According to r²SCAN+rVV10, a loss peak (mostly the O-H stretch of OH bonded to Zr; the lower in wavenumber of 2 such) in the infrared difference spectrum (after less before, reacting groups only, field normal to the surface, 20 cm-1 line width) of the step Zr-O-H* + Hf(NMe2)4 → Zr-O-Hf(NMe2)3* + HNMe2 (earlier: ZrCl4 binds at O-H and loses Cl as HCl, then H2O replaces the grafted group's Cl with OH, releasing HCl (three times)) on (101) surface of α-cristobalite SiO2 with 4.9 Q³ silanols/nm² (supercell cross-section 1.6 nm²) (remark: not checked against measurements; the product may have lower forms) has an IR intensity loss per cell (equivalent single line of the same peak height) of 17 km/mol.